crystal; system; functional; remark; result
monoclinic ZrO2(001) film on an amorphous SiO2 substrate; "O atom (bonded to 2 Si at 1.62 Å with an angle of 131°; 6.7 Å into the amorphous SiO2 from the interface) in a stack"; HSE06 ΔSCF; "atoms' shifts narrowly missed their lab check; one small model of the interface; includes this model's interface dipole"; O 1s BE shift vs. the mean BE inside m-ZrO2 1.91 eV
low-density amorphous structure of InGaZnO4 at 4.75 grams per cubic centimetre; "O atom (of a hydroxyl; neighbours In at 2.24 Å (which has 6 O), In at 2.25 Å (6 O), In at 2.25 Å (5 O); H at 0.977 Å; 0.98 Å from the defect) at interstitial H (charge +1; as a hydroxyl; nearest metals In at 2.8 Å, In at 2.8 Å, Ga at 2.8 Å, In at 2.9 Å and Ga at 2.9 Å)"; HSE06 ΔSCF on r2SCAN geometries; "a learned potential made the glass; without the cell's charged background, about 0.2 eV higher per unit of positive charge"; core-electron binding energy shift ΔCEBE of O 1s from the O mean in the defect-free film 1.79 eV
Si0.5Ge0.5(100)-(2×1), with one H on each dimer atom; "O atom (in C5H11O2; bonded to C, and to Si of the surface) of reacted tBuCOOH (turned into C5H11O2 (with H from the slab, on Si)), coverage 0.82 per nm²"; PBEsol ΔSCF on r2SCAN+rVV10 geometries; "not checked against measurements; one random arrangement of the alloy; other products may be lower"; core-level O 1s binding-energy shift (relative to O bonded to C in gaseous tBuCOOH) -1.60 eV
amorphous SiO2 with an orthorhombic Hf0.5Zr0.5O2(100) overlayer; "O atom (bonded to 2 Zr at 2.04 to 2.16 Å and 1 Hf at 2.07 Å; 2.4 Å from the defect's centre; 2.9 Å into the orthorhombic Hf0.5Zr0.5O2 from the interface) at an O vacancy (charge 0; 1.8 Å into the orthorhombic Hf0.5Zr0.5O2 from the interface) in a stack"; r2SCAN ΔSCF on HSE06 geometries; "atoms' shifts narrowly missed their lab check; one small model of the interface; the alloy is an ordered stand-in"; O 1s binding energy shift with respect to the same atom without the defect 0.29 eV